Calculated properties

Li2Sn2Te3 (R-3m) (element: Sn) was studied in a learned potential, harmonic, on a structure that the potential relaxed and DFT didn't, where its frequency of the softest zone-centre optic mode with a machine-learning interatomic potential (negative when imaginary) equals 33 1/cm, its maximum phonon frequency at Γ from a machine-learned interatomic potential (no NAC) equals 301 1/cm, its lowest vibrational wavenumber among modes that double the unit cell (machine-learned force field, negative when imaginary) equals 15 1/cm, its MLIP minimum phonon frequency ω_min (negative if imaginary, otherwise 0) equals 0 1/cm, its MLIP maximum phonon frequency equals 331 1/cm and its average phonon frequency from a machine-learning interatomic potential equals 137 1/cm.

Within a learned potential, harmonic, on a structure that the potential relaxed and DFT didn't, Bi₂CuSbSe₅ (Pnma) is found to have a frequency of the softest zone-centre optic mode with a machine-learning interatomic potential (negative when imaginary) of -20 1/cm, a maximum phonon frequency at Γ from a machine-learned interatomic potential (no NAC) of 231 1/cm, a lowest vibrational wavenumber among modes that double the unit cell (machine-learned force field, negative when imaginary) of -18 1/cm, a MLIP minimum phonon frequency ω_min (negative if imaginary, otherwise 0) of -20 1/cm and a MLIP maximum phonon frequency of 232 1/cm.

ordered Hf₀.₂₅Zr₀.₅Ti₀.₂₅Pt (Pm) was studied in a learned potential, harmonic, on a structure that the potential relaxed and DFT didn't, where its frequency of the softest zone-centre optic mode with a machine-learning interatomic potential (negative when imaginary) equals 70 1/cm, its maximum phonon frequency at Γ from a machine-learned interatomic potential (no NAC) equals 246 1/cm, its lowest vibrational wavenumber among modes that double the unit cell (machine-learned force field, negative when imaginary) equals 33 1/cm, its MLIP minimum phonon frequency ω_min (negative if imaginary, otherwise 0) equals 0 1/cm, its MLIP maximum phonon frequency equals 251 1/cm and its average phonon frequency from a machine-learning interatomic potential equals 138 1/cm.

BOs (P6̄m2) was studied in a learned potential, harmonic, on a structure that the potential relaxed and DFT didn't, where its frequency of the softest zone-centre optic mode with a machine-learning interatomic potential (negative when imaginary) equals 578 1/cm, its maximum phonon frequency at Γ from a machine-learned interatomic potential (no NAC) equals 582 1/cm, its lowest vibrational wavenumber among modes that double the unit cell (machine-learned force field, negative when imaginary) equals 128 1/cm, its MLIP minimum phonon frequency ω_min (negative if imaginary, otherwise 0) equals 0 1/cm, its MLIP maximum phonon frequency equals 758 1/cm and its average phonon frequency from a machine-learning interatomic potential equals 392 1/cm.

Within a learned potential, harmonic, on a structure that the potential relaxed and DFT didn't, GaAlTiO5 (Amm2) is found to have a frequency of the softest zone-centre optic mode with a machine-learning interatomic potential (negative when imaginary) of 132 1/cm, a maximum phonon frequency at Γ from a machine-learned interatomic potential (no NAC) of 894 1/cm, a lowest vibrational wavenumber among modes that double the unit cell (machine-learned force field, negative when imaginary) of 73 1/cm, a MLIP minimum phonon frequency ω_min (negative if imaginary, otherwise 0) of 0 1/cm, a MLIP maximum phonon frequency of 968 1/cm and an average phonon frequency from a machine-learning interatomic potential of 429 1/cm.

F₅FeMg (C2/c) was studied in a learned potential, harmonic, on a structure that the potential relaxed and DFT didn't, where its frequency of the softest zone-centre optic mode with a machine-learning interatomic potential (negative when imaginary) equals -19 1/cm, its maximum phonon frequency at Γ from a machine-learned interatomic potential (no NAC) equals 650 1/cm, its lowest vibrational wavenumber among modes that double the unit cell (machine-learned force field, negative when imaginary) equals -88 1/cm, its MLIP minimum phonon frequency ω_min (negative if imaginary, otherwise 0) equals -88 1/cm and its MLIP maximum phonon frequency equals 683 1/cm.

CoNb₂O₈Sn (Pmna) was studied in a learned potential, harmonic, on a structure that the potential relaxed and DFT didn't, where its frequency of the softest zone-centre optic mode with a machine-learning interatomic potential (negative when imaginary) equals 45 1/cm, its maximum phonon frequency at Γ from a machine-learned interatomic potential (no NAC) equals 833 1/cm, its lowest vibrational wavenumber among modes that double the unit cell (machine-learned force field, negative when imaginary) equals 39 1/cm, its MLIP minimum phonon frequency ω_min (negative if imaginary, otherwise 0) equals 0 1/cm, its MLIP maximum phonon frequency equals 852 1/cm and its average phonon frequency from a machine-learning interatomic potential equals 378 1/cm.

Within a learned potential, harmonic, on a structure that the potential relaxed and DFT didn't, Sc2InP (P63/mmc) (at: M) is found to have a frequency of the softest zone-centre optic mode with a machine-learning interatomic potential (negative when imaginary) of 65 1/cm, a maximum phonon frequency at Γ from a machine-learned interatomic potential (no NAC) of 369 1/cm, a lowest vibrational wavenumber among modes that double the unit cell (machine-learned force field, negative when imaginary) of 20 1/cm, a MLIP minimum phonon frequency ω_min (negative if imaginary, otherwise 0) of 0 1/cm, a MLIP maximum phonon frequency of 378 1/cm and an average phonon frequency from a machine-learning interatomic potential of 200 1/cm.